Calculated properties

CaPdAuGa₂ (I-4m2); PET-OMat-S (machine-learned potential); bulk modulus: 65 GPa
Y₂CuAgSn (Amm2), under an applied pressure of 2 GPa; HSE06; theoretical Eg: 0.00 eV